DFT results

Crystal  Space group  System  Method  Remark  Electronic density of states near the Fermi level (within about 0.2 eV) [states/eV per atom]
Sr2MgPt2Sn3  Cm, #8  (010) surface plane, 11.1 Å film  vdW-DF3-opt1  -  0.466
Ta3Mo8  C2/m  (001) surface, 11.9 Å film  SG4  -  0.783
IrNiCu2  P4mm, #99  (110) surface plane, 9.2 Å film  LDA  -  1.285
Ti6Ta2Mo  P-3  (0001) surface, 8.4 Å film  r2SCAN  doubtful: the cells may differ in a second way, such as a distortion that only some of them made, so their differences needn't come from the stated change  1.372
Nb2VAu  P4/mmm, #123  (110) surface plane, 9.1 Å film  r²SCAN+SOC  -  0.921
IrBiO4  P21/c, #14  (001) surface plane, 7.3 Å film  HSE06  -  0.308
Ag4Cu  Cmcm  -  HSEsol  -  0.221
Sr4Ag  I4/m, #87  -  r²SCAN+D3(BJ)  -  1.159